When N substituting for O (2-fold site) in YC3O6H3 (space group R3m) (1 in 12) is calculated with TASK, the net spin moment of the cell is 1 μB and the largest spin moment on one atom is 0.655 μB. We ran r2SCAN+D3(BJ)-ATM on neutral Pd on the Cu site (Pd_Cu) in Hf4PdCu (space group Cmmm, No. 65) (36-atom supercell) and found that its density of states within about 0.4 eV of the Fermi level is 0.599 states/eV per atom. When a neutral Pt vacancy in Mg3Pt2PdGa3 (space group P31m) (27-atom cell, from the pure elements) is calculated with PBEsol, the formation energy is 2.0 eV. We ran evGW0@r2SCAN on BiSb3S2Se2Te2 (space group Pm, No. 6) and found that its computed band gap is 0.5 eV. We ran PET-OMat-S (machine-learned potential) on V4GaGe (space group P4/mmm, No. 123) and found that its volume is 14 Å³ per atom. When Au replacing Rh (Au_Rh) (next to 2 Al and 10 Rh) in Rh7Al (space group Fm-3m, No. 225) (1 out of 28) is calculated with r2SCAN (remark: doubtful), the substitution energy is 0.6 eV. When vanadium replacing Si (site 2 of 2) in SiO2 (space group Ibam, No. 72) (1 out of 12) is calculated with PBEsol, the substitution energy is 2.4 eV. We ran HSE06 on As replacing In (As_In) in hexagonal YInO3 (space group P63cm, No. 185) (1 out of 6) and found that its substitution energy is 2.4 eV. When Ga replacing In (Ga_In) in NbVInC (space group P-3m1, No. 164) (25% Ga doping) is calculated with PBEsol, the density of states within about 0.4 eV of the Fermi level is 0.559 states/eV per atom. We ran PBEsol on As substituting for S (site 1 of 3) in Ge2SSe (space group P3m1) (1 in 12) (remark: doubtful) and found that its substitution energy is 0.8 eV. When the (1 1 0) MnCo2Ga3 surface (space group P4/mmm, No. 123) (3.9 Å thick layer) is calculated with HSE06, the density of states within about 0.2 eV of the Fermi level is 0.246 states/eV per atom, the spin polarisation near the Fermi level is -19.83 % and the largest spin moment on one atom is 4.168 μB. When a 2D sheet of Ge2SnF8 (space group C2/m, No. 12) (2L) is calculated with r2SCAN+rVV10, the electron affinity is 3.4 eV. When RuNi4Ag3 (space group P1, No. 1) is calculated with HSE06, the magnetic moment is 0.7 μB per atom. When Na2ThAs2 (space group P-3m1) is calculated with HSE06, the lattice constant a is 4.474 Å, the lattice constant c is 7.590 Å, the density is 5.399 g/cm³, the mean distance to the nearest neighbour is 2.919 Å and the shortest distance between two atoms is 2.895 Å. When a neutral S vacancy (V_S) (site 2 of 5) in ordered GaSe0.375S0.625 (space group P1, No. 1) (32-atom supercell) is calculated with r2SCANh, the computed widest gap near the Fermi level is 1.046 eV and the computed gap between filled and empty levels is 1.046 eV. When Au replacing Mg (Au_Mg) in MgGeP2 (space group I-42d, No. 122) (1 out of 10) is calculated with r2SCAN, the substitution energy is 1.9 eV.